First-principles data

compound & space group & system & theory & remark & result \\
\hline
Si(100)-(2×1):H (one H per dimer atom) & - & reaction Si-H* + Al(NMe2)3 → Si-Al(NMe2)2* + HNMe2 (ligand exchange on a hydrogen-ended surface), cell area 1.18 nm² & r²SCAN+rVV10 & its k-points omit Γ, so the gap may be too wide & vacuum-aligned highest occupied eigenvalue of the initial slab -5.26 eV; vacuum-referenced LUMO level of the slab prior to the reaction -3.56 eV; E$_{HOMO}$ (slab, vs. vacuum, after reaction, any gas product removed) -4.89 eV \\
aqueous conversion of [Ba(NO3)(OH)(H2O)7] (roughly tricapped trigonal prismatic, singlet, ligand bound by 1 O) to [Ba(NO3)(OH)(H2O)6] (dodecahedral, singlet, ligand bound by 1 O) & - & balanced by liquid water; ligand, in any protonation state: nitrate & PBE0-D3(BJ)/SMD//B3LYP-D4 with no outer waters & not checked against measurements & Gibbs energy change under standard-state conditions at 25 °C -0.6 kJ mol⁻¹ \\
baddeleyite-type HfO$_{2}$ & - & Y atom occupying a Hf lattice site adjacent to a vacant O site, most favourable atomic arrangement for each defect charge & DFT-r2SCAN & not checked against measurements & V$_{rel}$ (q = -1, E$_{F}$ = VBM) 5.0 Å3; relaxation volume at charge -1, Fermi level at the bottom of the conduction band 4.1 Å3; slope of defect formation energy vs. (001) biaxial tensile strain, charge state -1, Fermi level at VBM -104 meV/%; strain coefficient of the formation energy for uniaxial stress along [100], tension positive, charge state q = -1, E$_{F}$ = VBM -57 meV/% \\
a bilayer of GaSe-type Ga2SSe (S-Ga-Ga-Se from the bottom) on HfS2 sliding from AbC AbbA to AbC BccB stacking & - & sites lettered from the bottom, anions in capitals, strained to a common lattice & r²SCAN+rVV10 & not checked against measurements; the shear stress is rough & peak interlayer shear stress (out of AbC AbbA stacking) 372 MPa \\
fluorite CaF$_{2}$ & - & La atom occupying a Ca lattice site adjacent to an O atom occupying a F lattice site, charge 0, C3v symmetry, atom: the defect's O, with 1 La, 3 Ca and 6 F as neighbours & DFT-r2SCAN & - & largest wavenumber from the one-atom partial Hessian (rest of the lattice frozen) 503 cm^-1; Einstein wavenumber along the intermediate principal axis (all other atoms fixed) 374 cm^-1; lowest principal Einstein frequency of the atom with the rest of the lattice held fixed 374 cm^-1 \\
diamond (C) & - & B-vacancy complex, net spin moment: 1 μB for charge 0, 2 μB for charge -1 & DFT-r2SCAN & such energies were too low in their lab check & vertical emission energy for radiative electron capture at charge state 0 2.83 eV; vertical excitation energy from the defect level to the CBM, initial charge state -1 3.11 eV; photon energy of vertical emission on hole capture at charge -1, if radiative 1.25 eV; vertical valence-band-to-defect transition energy, initial charge 0 1.52 eV \\
bilayer of ZrSSe (Se-Zr-S from the bottom) on ZrSSe (S-Zr-Se from the bottom) in AbC AcB stacking & - & anion positions in capital letters, lowest atomic plane first & optB86b-vdW & not checked against measurements; sensitive to the choice of valence shells & interlayer separation measured between the facing planes of atoms 3.074 Å \\
bulk PbF2 & Fm-3m & etch reaction PbF2(s) + 2 CH4(g) → Pb(CH3)2(g) + 2 HF(g) & rev-vdW-DF2//r²SCAN+rVV10 & only r2SCAN+rVV10 has a lab check's verdict & total reaction energy per atom removed 5.35 eV \\
amorphous In-Ga-Zn oxide (In:Ga:Zn = 3:1:1) & - & In atom (neighbours O at 2.10, 2.21, 2.23, 2.35 and 2.40 Å; H at 1.81 Å; nearest metal Zn at 2.95 Å; 1.81 Å from the defect) at an O vacancy with one H 2.2 Å away (charge -1; as H on metal; the missing O was bonded to 2 In and 1 Zn; the metals nearest to the vacant site are In at 1.6 Å, Zn at 1.7 Å, In at 2.4 Å, Ga at 3.3 Å and In at 3.5 Å) & r²SCAN ΔSCF & not checked against measurements; a learned potential made the glass; it may ionize in a larger cell; metals trap two of the electrons, and in HSE06 such forms are almost never as stable as charge +1; without the cell's charged background, about 0.2 eV higher per unit of positive charge & In 3d core-level shift (CLS) from the mean In binding energy in the pristine film -0.14 eV \\
tin-doped c-SrTiO$_{3}$ (Pm-3m) (Sn on 6.25% of Ti sites, 1.0×10²¹ Sn atoms per cm³) & - & neutral dopants arranged periodically, fixed undoped r2SCAN cell, without spin-orbit interaction & DFT-r2SCAN & not checked against measurements; forms that distort the whole host were lower & conduction electron group velocity as a fraction of the undoped band's at the filling level for one electron per dopant atom, corrected for folding by the dopant superlattice 1; spectral weight retained by the unfolded CB at the energy that one electron per dopant would fill it to 70 %; proportion of conduction-band wavefunction weight on Sn sites at E$_{F}$ assuming one electron per dopant 0.0 %; replaced-atom character of the undoped conduction band at the energy corresponding to a filling of one electron per dopant 6.0 % \\
clean Al(111) & - & surface Al atom (bonded to 6 Al, and to F of the adsorbate; 0.3 Å above the adsorbate-free surface's top heavy atom) beside reacted MoF6 (split into F4Mo (on Al) and 2 × F (on Al)), coverage = 0.91/nm2 & r²SCAN ΔSCF on r²SCAN+rVV10 geometries & its lab check passed, but had no case like this; other products may be lower & E$_{B}$(Al 2p3/2) (E$_{F}$ = 0, calibrated to one experimental line) 72.87 eV; ΔBE(Al 2p3/2) vs. the substrate peak 0.22 eV; initial-state term of ΔE$_{B}$(Al 2p3/2) relative to the substrate line -0.07 eV; Al 2p3/2 core-level shift from the substrate line (final-state part only) 0.29 eV \\
SiF$_{3}$I(ads) → SiF$_{2}$I(ads) + F(ads) on CoSi$_{2}$(110) with mixed Co/Si termination & - & - & RPBE//rev-vdW-DF2 & the path may rise further; only an estimate, as no saddle converged; the reactant is unbound in this method, so this means little & E$_{TS}$ − E$_{IS}$, with the adsorbed reactant as initial state 0.48 eV \\
(2×2)-O/Ru(0001), 0.25 ML in hcp hollow sites & - & band of the antisymmetric Ru-C stretch of CH bonded to two C and Ru (mixed with the skeletal bend at CH bonded to two C and Ru; 2 modes per cell) at the reacting site after the step RuCp2 → Ru(C5H5)* + C5H5*, 1.0 nm² surface cell & DFT-PBEsol & such values missed their lab check in r2SCAN+rVV10; the product may have lower forms & intensity-weighted ⟨ν̃_harm⟩ 387 cm^-1 \\
β-ZrF4(100) with one added ZrF4 unit & - & ligand transfer F* + Si(CH3)3(NMe2) → NMe2* + SiF(CH3)3, which hands NMe2 to the added Zr atom (originally bonded to 6 F), 1.54 nm² cell & r²SCAN+rVV10 & - & ZPE correction to the activation energy from the adsorbed state -0.02 eV; ZPVE correction to the saddle-point energy relative to isolated reactants -0.01 eV; ΔZPE of adsorption before reaction 0.02 eV; zero-point energy correction to the reaction energy, from separated reactants to separated products 0.01 eV \\
α-quartz SiO2(10-10) with 7.6 vicinal silanols per nm², after replacing 0.8 OH per nm² by F & - & 1.31 nm² cell & r²SCAN+rVV10 & - & E$_{HOMO}$ of the slab's top half (vs. vacuum level) -8.41 eV; lowest unoccupied state in the upper half of the slab, referenced to the vacuum level -1.62 eV \\
bimolecular gas-phase addition step Si$_{2}$H$_{6}$ + MoOCl$_{3}$ → Mo(SiH$_{3}$O)(SiH$_{3}$)Cl$_{3}$ & - & - & r²SCAN-D4//ωB97X-D3(BJ) & not checked against measurements & enthalpy change of the reaction at 298 K -43.9 kJ mol⁻¹ \\